DFT results

When an O atom (bonded to 1 In and 2 Ga; 2.58 Å from the defect) at an O vacancy holding two H (charge 0; as two H on metals; the missing O was bonded to 2 In, 1 Ga and 1 Zn; nearest metals In at 2.0 Å, Ga at 2.3 Å, In at 2.5 Å, Zn at 2.5 Å and Zn at 3.4 Å) in low-density a-InGaZnO4 model with ρ = 4.75 g·cm⁻³ is calculated with r2SCAN (remark: not checked against measurements; a learned potential made the glass; with the core hole its sign may differ), the ΔE_B(O 1s, initial state) with respect to the pristine-film O average is 0.14 eV and the defect-induced initial-state shift in the O 1s binding energy of the same atom is 0.15 eV.